Compound  Space group  Theory  Remark  Mixing enthalpy with respect to P6/mmm ScNi$_{5}$ and P6/mmm ScPt$_{5}$ [meV per atom]
ScNi2Pt3  Cmmm  GGA-PBEsol  doubtful: the cell and its end members may not have kept one structure  -108.1